First-principles data

We ran r²SCAN on Li$_{2}$Mg$_{4}$Zn$_{3}$ in P-3m1, trigonal and found that its net magnetization is 0.00 μ_B/atom.
We ran r2SCAN+rVV10 on Ti$_{2}$Ge in I4/mcm, tetragonal and found that its atomic volume is 16.0 Å^3/atom.
When the (0001) surface plane of Nb$_{2}$CAs MAX phase in P6$_{3}$/mmc, hexagonal is calculated with r²SCAN, the electron work function is 5.43 eV.
When CrCu63 in Fm-3m is calculated with revTPSS (remark: the magnetic order is undecided), the maximum local magnetic moment is 3.01 μB, the saturation magnetic polarisation J$_{s}$ is 0.07 T and the magnitude of the spin polarization at the Fermi level is 6 %.
When haydeeite (Cu$_{3}$Mg(OH)$_{6}$Cl$_{2}$) (scheme: MBD-FI, parts: layers) is calculated with HSE06+TS (on r2SCAN+U+rVV10's structures), the HSE06+TS exfoliation energy is 45.4 meV/Å^2.
We ran r²SCAN on SrGeSe$_{2}$ in Pmc2$_{1}$, orthorhombic and found that its high-frequency dielectric constant ε$_{∞}$ (r2SCAN) is 9.44.
We ran HSE06 on Th$_{2}$C$_{2}$Te in C2/c, monoclinic and found that its ΔH$_{f}$ is -0.89 eV/atom.
When TaReSi in P-62m is calculated with r²SCAN, the shear modulus of elasticity is 127 GPa and the Young's modulus is 330 GPa.